First-principles data

α-cristobalite SiO$_{2}$(101) surface with 4.9 single silanol groups per nm², surface O atom (bonded to Si, and to Ga of the adsorbate; 0.3 Å below the adsorbate-free surface's top heavy atom) beside the adsorbed product of the step O-GaMe2* + O3 → O-GaMe(OOOMe)* (earlier: GaMe3 binds at O-H and loses Me as CH4), coverage 0.61 per nm²
functional: HSE06 ΔSCF on r²SCAN+rVV10 geometries
remark: its lab check passed, but had no case like this; the product may have lower forms
E$_{B}$(O 1s) (adsorbate-free surface E$_{vac}$ = 0, calibrated to one experimental line): 536.60 eV
oxygen 1s core-electron binding energy shift (ΔCEBE) from the same level in the substrate: -1.35 eV

pristine (-111) facet of m-HfO$_{2}$, surface O atom (bonded to 2 Hf, and to Si of the adsorbate; 0.1 Å above the adsorbate-free surface's top heavy atom) beside reacted SiMe2Cl2 (split into C2H6ClSi (on Hf and O) and Cl (on Hf)), coverage 0.76 per nm²
functional: HSE06 ΔSCF on r²SCAN+rVV10 geometries
remark: its lab check passed, but had no case like this; other products may be lower
E$_{B}$(O 1s) (adsorbate-free surface E$_{vac}$ = 0, calibrated to one experimental line): 536.53 eV
oxygen 1s core-electron binding energy shift (ΔCEBE) from the same level in the substrate: 1.04 eV

clean α-Al$_{2}$O$_{3}$(0001), surface O atom (bonded to Al, and to W of the adsorbate; 1.4 Å above the adsorbate-free surface's top heavy atom) beside reacted WOCl4 (split into Cl2OW (on Al and O) and 2 × Cl (on Al)), coverage 0.73 per nm²
functional: HSE06 ΔSCF on r²SCAN+rVV10 geometries
remark: its lab check passed, but had no case like this; other products may be lower; less sure, as electrons probably drifted into a level that the hole pulls down
E$_{B}$(O 1s) (adsorbate-free surface E$_{vac}$ = 0, calibrated to one experimental line): 536.46 eV
oxygen 1s core-electron binding energy shift (ΔCEBE) from the same level in the substrate: 1.23 eV

hydroxylated (0001) surface of wurtzite ZnO with 5.6 bridging OH groups per nm², surface O atom (bonded to H and Zn, and to Zn of the adsorbate; 0.6 Å above the adsorbate-free surface's top heavy atom) beside the adsorbed product of the step O-ZnEt* + N2O → O-Zn(OEt)* + N2 (earlier: ZnEt2 binds at O-H and loses Et as C2H6), coverage 0.92 per nm²
functional: PBEsol ΔSCF on r²SCAN+rVV10 geometries
remark: its lab check passed, but had no case like this; the slab has an unscreened polarization field; the slab's own field lowers the top's lines by roughly 0.2 eV against the substrate's; the product may have lower forms
E$_{B}$(O 1s) (adsorbate-free surface E$_{vac}$ = 0, calibrated to one experimental line): 534.86 eV
oxygen 1s core-electron binding energy shift (ΔCEBE) from the same level in the substrate: 1.33 eV

fluorinated anatase TiO$_{2}$(101), with 5.2 terminal F and 5.2 bridging F per nm², O atom (bonded to C, and to Ti of the surface) of intact adsorbed acetylacetone (enol), coverage 0.86 per nm²
functional: r²SCAN ΔSCF on r²SCAN+rVV10 geometries
remark: its lab check passed, but had no case like this; a bond of the surface opens
E$_{B}$(O 1s) (adsorbate-free surface E$_{vac}$ = 0, calibrated to one experimental line): 538.57 eV
oxygen 1s core-electron binding energy shift (ΔCEBE) from the same level in the substrate: 1.23 eV
initial-state term of ΔE$_{B}$(O 1s) relative to the substrate line: 0.14 eV
core-hole screening contribution to the O 1s BE shift relative to the substrate signal: 1.09 eV